{"compound": "amorphous In-Zn mixed oxide with a molar In-to-Zn ratio of 5:1", "system": "In atom (bonded to 6 O; 3.82 Å from the defect) (the lower in coupling of 2 such) at an O vacancy (charge 0; the missing O was bonded to 3 In; nearest metals In at 2.3 Å, In at 2.3 Å, In at 2.4 Å, In at 2.8 Å and In at 3.2 Å)", "method": "HSE06 on r2SCAN geometries", "remark": "such values missed their lab check, which had only other elements; a learned potential made the glass", "nuclear quadrupole interaction constant C_Q(¹¹⁵In) [MHz]": -292}
{"compound": "amorphous In-Ga mixed oxide with a molar In-to-Ga ratio of 2:1", "system": "In atom (bonded to 6 O at 2.09 to 2.53 Å), defect-free, quenched sample 6", "method": "HSE06 on r2SCAN geometries", "remark": "such values missed their lab check, which had only other elements; a learned potential made the glass", "nuclear quadrupole interaction constant C_Q(¹¹⁵In) [MHz]": -220}